First-principles data

crystal & space group & system & method & remark & result \\
\hline
(100)-oriented HgZnTe2 surface & Pna2_1, no. 33 & slab thickness = 11.5 Å & r2SCAN & - & electron affinity 4.02 eV \\
Ba2LaO3 & C2/m, no. 12 & - & r2SCAN+rVV10 & - & density of states within about 0.4 eV of the Fermi level 0.267 states/eV per atom \\
Co3Ni2O8 & C2/m, no. 12 & - & r2SCAN+rVV10 & - & magnetic moment 0.39 μB per atom \\
Zr2Te5S & Pm, no. 6 & - & r2SCAN+D3(BJ) & - & formation energy -0.92 eV per atom \\
(11-20)-oriented Co2PdNi4 surface & R3m, no. 160 & slab thickness = 3.8 Å & r2SCAN & - & work function 4.40 eV \\
Ir6Rh6TiAl3 & Fmm2 & - & HSE06 & - & density of states within about 0.4 eV of the Fermi level 0.584 states/eV per atom; energy of mixing from Ir3Rh3Al2 and Ir3Rh3Ti2 in the Pmmm structure -13.77 meV/atom \\
LaCu2P2 & P-3m1 & - & PET-OMAD-S (machine-learned potential) & - & volume 17.6 Å³ per atom \\
BaAgBiS3 & P21/m & neutral Ba-on-Bi antisite, 24-atom cell, from the pure elements & MS-B86bl & doubtful: it includes the strain energy of another functional's geometry & formation energy -2.69 eV \\
DyAg2In & Fm-3m & - & HSE06 & - & calculated band gap 0.00 eV \\
(110)-oriented MgZrPdZn surface & F-43m, no. 216 & slab thickness = 18.3 Å & r2SCAN & - & surface energy 1.51 J/m² \\
Au6Cu5 & Immm, no. 71 & - & r2SCAN & - & density of states within about 0.4 eV of the Fermi level 0.283 states/eV per atom \\
Pd2In & Pnma & (010) surface, 8.4 Å film & r2SCAN+SOC & - & density of states within about 0.2 eV of the Fermi level 0.411 states/eV per atom \\
(110)-oriented MgScZr2 surface & P4mm, no. 99 & slab thickness = 6.7 Å & HSE06 & doubtful: it includes the strain energy of another functional's geometry & surface energy 1.38 J/m² \\
Ca3Pd2Ag & P4/mmm, no. 123 & copper at the silver position, site fraction 1/4 & r2SCAN & - & density of states within about 0.4 eV of the Fermi level 0.377 states/eV per atom \\
Zr2TiPtS8 & P2/m, no. 10 & - & rev-vdW-DF2 & - & onset of strong absorption (10 per μm) 1.089 eV; reflectance at 589 nm 44.99 %; refractive index at 589 nm 3.901; extinction coefficient at 589 nm 2.085; refractive index at 193 nm 1.887; extinction coefficient at 193 nm 1.914 \\
Ni2CuAl3 & P2_1/m, no. 11 & neutral oxygen interstitial, 24 atoms per supercell & HISS & - & density of states within about 0.4 eV of the Fermi level 0.199 states/eV per atom \\
Cd2ZnSe3 & Imm2, no. 44 & - & r2SCAN+D3(BJ)-ATM & - & formation energy -0.77 eV per atom \\
Cu4TiTe4 & I-42m & Bi substituting for Te, 1 in 16 & HSE06 & doubtful: it includes the strain energy of another functional's geometry & substitution energy 1.99 eV \\
(10-10)-oriented Ta2RuN3 surface & P-62m, no. 189 & slab thickness = 13.3 Å & WC & doubtful: it includes the strain energy of another functional's geometry & surface energy 3.36 J/m² \\
SiGe & Pnnm, no. 58 & antimony at the germanium position, site fraction 1/16 & LAK & doubtful: it includes the strain energy of another functional's geometry & substitution energy 1.35 eV \\
Sc3RuGa2Al3 & P-62m & (10-10) surface, 11.4 Å film & MACE-MPA-0 (machine-learned potential) & - & surface energy 1.35 J/m² \\
Tl3BO3 & P6_3/m, no. 176 & zinc at the boron position, site fraction 1/4 & PBEsol & - & substitution energy 4.24 eV \\
Ta2WMn & Pmma & - & PBEsol & - & elastic Debye temperature 347.5 K \\
Ba2GeO2S2 & P2_1/m, no. 11 & - & HSE06 & - & lattice constant a 6.672 Å; lattice constant b 6.191 Å; lattice constant c 8.069 Å; density 4.647 g/cm³; mean distance to the nearest neighbour 2.168 Å; β of the conventional cell 108.0 ° \\